[r2SCAN with HSE06 band edges] CdHf on amorphous HfSiO4 (remark: a learned potential made the glass; doubtful): ΦBp = 4.985 eV
[r2SCAN with HSE06 band edges] crystalline MoWN2 on an amorphous Al2O3 substrate (remark: a learned potential made the glass; doubtful): ΦBp = 3.796 eV
[r2SCAN with HSE06 band edges] Mg3Ca on an amorphous HfO2 substrate (remark: a learned potential made the glass; doubtful): ΦBp = 4.601 eV
[r2SCAN with HSE06 band edges] W3Cr on an amorphous HfO2 substrate (remark: a learned potential made the glass; doubtful): ΦBp = 4.039 eV